amorphous indium gallium oxide with an atomic In:Ga ratio of 1:1, In atom (bonded to 4 O and 1 H; to 5 O without the defect; 2.22 Å from the defect) at an O vacancy holding two H (charge +2; as one H on metal and a hydroxyl; the missing O was bonded to 2 In and 2 Ga; nearest metals Ga at 2.0 Å, In at 2.3 Å, Ga at 2.3 Å, In at 3.0 Å and In at 3.3 Å) / r²SCAN (remark: not checked against measurements; a learned potential made the glass; without the cell's charged background, about 0.2 eV higher per unit of positive charge; with the core hole its sign may differ) / initial-state In 1s core-level shift (CLS) from the mean In binding energy in the defect-free film: 0.85 eV / initial-state In 1s core-level binding energy shift relative to the same atom in the defect-free structure: 0.48 eV
amorphous In-Ga-Zn-O (In:Ga:Zn = 3:1:1), In atom (bonded to 6 O; to 5 O without the defect; 3.03 Å from the defect) at an O vacancy (charge +2; the missing O was bonded to 3 In; nearest metals In at 2.4 Å, In at 2.5 Å, In at 3.0 Å, Zn at 3.1 Å and In at 3.2 Å) / r²SCAN (remark: not checked against measurements; a learned potential made the glass; without the cell's charged background, about 0.2 eV higher per unit of positive charge; with the core hole its sign may differ) / initial-state In 1s core-level shift (CLS) from the mean In binding energy in the defect-free film: 0.59 eV / initial-state In 1s core-level binding energy shift relative to the same atom in the defect-free structure: 0.37 eV
amorphous In-Ga-Zn-O (In:Ga:Zn = 5:1:3), In atom (bonded to 5 O; 2.58 Å from the defect) at interstitial H (charge -1; as a hydroxyl; nearest metals Zn at 2.3 Å, In at 2.6 Å, Ga at 2.8 Å, In at 2.9 Å and Zn at 3.0 Å) / r²SCAN (remark: not checked against measurements; a learned potential made the glass; it may ionize in a larger cell; metals trap two of the electrons, and in HSE06 such forms are almost never as stable as charge +1; without the cell's charged background, about 0.2 eV higher per unit of positive charge; with the core hole its sign may differ) / initial-state In 1s core-level shift (CLS) from the mean In binding energy in the defect-free film: -0.06 eV / initial-state In 1s core-level binding energy shift relative to the same atom in the defect-free structure: -0.23 eV
amorphous In2O3, In atom (bonded to 4 O; to 5 O without the defect; 2.19 Å from the defect) at an O vacancy with one H 3.8 Å away (charge -1; as H on metal; the missing O was bonded to 3 In; the metals nearest to the vacant site are In at 1.8 Å, In at 1.9 Å, In at 2.2 Å, In at 3.5 Å and In at 3.5 Å) / r²SCAN (remark: not checked against measurements; a learned potential made the glass; it may ionize in a larger cell; metals trap two of the electrons, and in HSE06 such forms are almost never as stable as charge +1; without the cell's charged background, about 0.2 eV higher per unit of positive charge; with the core hole its sign may differ) / initial-state In 1s core-level shift (CLS) from the mean In binding energy in the defect-free film: 0.26 eV / initial-state In 1s core-level binding energy shift relative to the same atom in the defect-free structure: -0.02 eV
amorphous In-Ga-Zn-O (In:Ga:Zn = 5:1:6), In atom (bonded to 5 O; 2.55 Å from the defect) at interstitial H (charge +1; as a hydroxyl; nearest metals Zn at 2.4 Å, In at 2.5 Å, In at 2.6 Å, In at 2.7 Å and In at 3.0 Å) / r²SCAN (remark: not checked against measurements; a learned potential made the glass; the structure isn't a minimum in HSE06; without the cell's charged background, about 0.2 eV higher per unit of positive charge; with the core hole its sign may differ) / initial-state In 1s core-level shift (CLS) from the mean In binding energy in the defect-free film: -0.18 eV / initial-state In 1s core-level binding energy shift relative to the same atom in the defect-free structure: 0.13 eV
amorphous In-Ga-Zn oxide (In:Ga:Zn = 2:1:3), In atom (bonded to 5 O; to 6 O without the defect; 2.49 Å from the defect) at an O vacancy holding two H (charge +2; as one H on metal and a hydroxyl; the missing O was bonded to 4 In; nearest metals In at 2.2 Å, In at 2.2 Å, In at 2.5 Å, Zn at 3.0 Å and In at 3.1 Å) / r²SCAN (remark: not checked against measurements; a learned potential made the glass; includes a lasting rearrangement of the glass; without the cell's charged background, about 0.2 eV higher per unit of positive charge; with the core hole its sign may differ) / initial-state In 1s core-level shift (CLS) from the mean In binding energy in the defect-free film: 0.06 eV / initial-state In 1s core-level binding energy shift relative to the same atom in the defect-free structure: 0.22 eV
amorphous In-Ga-Zn-O (In:Ga:Zn = 2:1:1), In atom (bonded to 5 O; 3.98 Å from the defect) at an O vacancy holding one H (charge -1; as H on metal; the missing O was bonded to 1 In, 2 Ga and 1 Zn; nearest metals Ga at 1.6 Å, Ga at 1.6 Å, Zn at 2.1 Å, In at 2.1 Å and In at 3.7 Å) / r²SCAN (remark: not checked against measurements; a learned potential made the glass; it may ionize in a larger cell; metals trap two of the electrons, and in HSE06 such forms are almost never as stable as charge +1; without the cell's charged background, about 0.2 eV higher per unit of positive charge; with the core hole its sign may differ) / initial-state In 1s core-level shift (CLS) from the mean In binding energy in the defect-free film: -0.34 eV / initial-state In 1s core-level binding energy shift relative to the same atom in the defect-free structure: -0.03 eV
amorphous In-Ga-Zn oxide (In:Ga:Zn = 2:3:1), In atom (bonded to 6 O; 2.77 Å from the defect) at interstitial H (charge +1; as a hydroxyl; nearest metals Zn at 2.5 Å, In at 2.7 Å, Zn at 2.7 Å, In at 2.8 Å and Ga at 3.1 Å) / r²SCAN (remark: not checked against measurements; a learned potential made the glass; includes a lasting rearrangement of the glass; without the cell's charged background, about 0.2 eV higher per unit of positive charge; with the core hole its sign may differ) / initial-state In 1s core-level shift (CLS) from the mean In binding energy in the defect-free film: 0.32 eV / initial-state In 1s core-level binding energy shift relative to the same atom in the defect-free structure: 0.19 eV
amorphous In-Ga-Zn-O (In:Ga:Zn = 3:2:1), In atom (bonded to 5 O; to 6 O without the defect; 2.56 Å from the defect) at an O vacancy (charge 0; the missing O was bonded to 3 In and 1 Ga; nearest metals Ga at 1.6 Å, In at 2.0 Å, In at 2.6 Å, In at 2.6 Å and In at 3.6 Å) / r²SCAN (remark: not checked against measurements; a learned potential made the glass; with the core hole its sign may differ) / initial-state In 1s core-level shift (CLS) from the mean In binding energy in the defect-free film: 0.27 eV / initial-state In 1s core-level binding energy shift relative to the same atom in the defect-free structure: 0.27 eV
amorphous indium zinc oxide with an atomic In:Zn ratio of 2:1, In atom (bonded to 4 O; to 5 O without the defect; 2.37 Å from the defect) at an O vacancy (charge +2; the missing O was bonded to 4 In; nearest metals In at 2.4 Å, In at 2.5 Å, In at 2.5 Å, In at 2.7 Å and Zn at 3.5 Å) / r²SCAN (remark: not checked against measurements; a learned potential made the glass; without the cell's charged background, about 0.2 eV higher per unit of positive charge; with the core hole its sign may differ) / initial-state In 1s core-level shift (CLS) from the mean In binding energy in the defect-free film: 0.33 eV / initial-state In 1s core-level binding energy shift relative to the same atom in the defect-free structure: 0.40 eV
melt-quenched amorphous InGaZnO4 (quench rate 270 K/ps), In atom (bonded to 5 O; 3.35 Å from the defect) (the higher in shift of 2 such) at an O vacancy with one H 4.6 Å away (charge +1; as H on metal; the missing O was bonded to 1 In and 3 Zn; the metals nearest to the vacant site are Zn at 1.9 Å, Zn at 2.3 Å, In at 2.6 Å, Zn at 2.9 Å and Ga at 3.2 Å) / r²SCAN (remark: not checked against measurements; a learned potential made the glass; includes a lasting rearrangement of the glass; without the cell's charged background, about 0.2 eV higher per unit of positive charge; with the core hole its sign may differ) / initial-state In 1s core-level shift (CLS) from the mean In binding energy in the defect-free film: -0.09 eV / initial-state In 1s core-level binding energy shift relative to the same atom in the defect-free structure: -0.36 eV
amorphous indium gallium oxide with an atomic In:Ga ratio of 2:1, In atom (neighbours O at 2.13, 2.16, 2.19, 2.22, 2.25 and 2.37 Å; nearest metal In at 3.26 Å; 2.53 Å from the defect) at interstitial H (charge +1; as a hydroxyl; nearest metals In at 2.5 Å, In at 2.7 Å, In at 2.7 Å, In at 2.8 Å and In at 2.9 Å) / r²SCAN (remark: not checked against measurements; a learned potential made the glass; without the cell's charged background, about 0.2 eV higher per unit of positive charge; with the core hole its sign may differ) / initial-state In 1s core-level shift (CLS) from the mean In binding energy in the defect-free film: 0.50 eV / initial-state In 1s core-level binding energy shift relative to the same atom in the defect-free structure: 0.29 eV